First-principles data

DFT-r2SCAN predicts that a neutral missing N atom (v_N) (site 3 of 4) in alpha-Ge3N4 (28-atom cell, N-rich) has an E_form of 3.06 eV.

MACE-MPA-0 (machine-learned potential) predicts that neutral Ta on the Mo site (Ta_Mo) in TaMoN2 (P-3m1) (36-atom cell, from the pure elements) has an E_form of -1.59 eV.

DFT (LDA) gives a neutral missing In atom (v_In) in InAlO3 (P63/mmc) (30-atom cell, from the pure elements) (remark: doubtful: it includes the strain energy of another functional's geometry) an E_form of 9.38 eV.

PET-OMat-S (machine-learned potential) predicts that neutral Al on the Ga site (Al_Ga) in ordered Ga0.5Al0.5As (Pmc21) (32-atom cell, from the pure elements) has an E_form of -0.30 eV.

DFT-PBE gives a neutral Zn vacancy (next to 3 Se and 1 Te) in Zn2SeTe (P3m1) (36-atom cell, from the pure elements) (remark: doubtful: it includes the strain energy of another functional's geometry) an E_form of 2.03 eV.

DFT-PBE gives neutral Hf on the Ge site (Hf_Ge) in ordered Hf0.5Ti0.5GeO4 (Immm) (36-atom cell, from the pure elements) an E_form of -5.17 eV.

DFT-r2SCAN predicts that neutral Sn on the Ca site (Sn_Ca) in CaLaSn (P63/mmc) (36-atom cell, from the pure elements) has an E_form of 0.28 eV.

rev-vdW-DF2 predicts that a neutral missing Hf atom (v_Hf) in ordered Hf0.5Ti0.5Se2 (P-3m1) (24-atom cell, from the pure elements) (remark: doubtful: it includes the strain energy of another functional's geometry) has an E_form of 6.42 eV.

LAK predicts that a neutral Ga interstitial (Ga_i) in lacunar spinel GaNb4Se8 (26-atom cell, from the pure elements) (remark: doubtful: it includes the strain energy of another functional's geometry) has an E_form of 1.96 eV.

SevenNet-0 (machine-learned potential) gives a neutral Zn interstitial (Zn_i) in ordered Mg0.4Cd0.2Zn0.4O (R3m) (30-atom cell, from the pure elements) an E_form of 2.28 eV.

MACE-MPA-0 (machine-learned potential) gives neutral Ge on the Mg site (Ge_Mg) (site 1 of 2) in Mg2TiGeO6 (R3) (40-atom cell, from the pure elements) an E_form of 4.00 eV.

PET-OMat-S (machine-learned potential) gives a neutral interstitial H atom (H_i) in TiNbCN (R3m) (28-atom cell, from the pure elements) an E_form of 1.55 eV.

DFT-PBE predicts that a neutral missing In atom (v_In) (site 2 of 2) in In2Al2BAs5 (P1) (30-atom cell, from the pure elements) (remark: doubtful: it includes the strain energy of another functional's geometry) has an E_form of 2.26 eV.

PET-OMAD-S (machine-learned potential) gives a neutral interstitial Li atom (Li_i) in SnPtSSe3 (P3m1) (24-atom cell, from the pure elements) (remark: doubtful: it includes the strain energy of another functional's geometry) an E_form of -1.53 eV.

DFT-PBEsol gives a neutral Cs vacancy in alpha-CsCl (Pm-3m) (32-atom cell, Cl-rich) an E_form of 0.77 eV.

r²SCAN+D3(BJ) predicts that a neutral Ge vacancy (3-fold site) in Ge3C2S2 (P3) (28-atom cell, from the pure elements) (remark: doubtful: it includes the strain energy of another functional's geometry) has an E_form of 1.85 eV.

DFT-r2SCAN predicts that a neutral Sn vacancy in SnSi3C4 (P3m1) (32-atom cell, from the pure elements) (remark: doubtful: it includes the strain energy of another functional's geometry) has an E_form of 4.17 eV.

PET-OMat-S (machine-learned potential) gives neutral Ta on the Li site (Ta_Li) in ferroelectric LiTaO3 (40-atom cell, from the pure elements) an E_form of 3.65 eV.

DFT-r2SCAN predicts that neutral Se on the S site (Se_S) (site 1 of 5) in ordered HfSnS3.5Se0.5 (Cm) (24-atom cell, from the pure elements) has an E_form of 0.35 eV.

PET-OMat-S+D3(BJ) (machine-learned potential) gives a neutral missing K atom (v_K) in CsKPdBr4 (Pmmm) (28-atom cell, from the pure elements) an E_form of 4.13 eV.

DFT-PBEsol gives neutral Hf on the Ti site (Hf_Ti) in Hf3Ti2Ga3 (P63/mcm) (32-atom cell, from the pure elements) an E_form of 0.20 eV.

PET-OMat-S (machine-learned potential) gives a neutral missing In atom (v_In) (site 2 of 3) in ordered In0.75Al0.25N (Pm) (32-atom cell, from the pure elements) an E_form of 5.96 eV.

DFT-PBE predicts that a neutral missing P atom (v_P) (site 3 of 3) in ordered Ga0.25Al0.75P0.75As0.25 (Pmm2) (32-atom cell, from the pure elements) has an E_form of 3.85 eV.

PET-OMAD-S (machine-learned potential) gives a neutral Sb vacancy (next to 4 In) in In4BAs2Sb3 (Cm) (30-atom cell, from the pure elements) an E_form of 1.07 eV.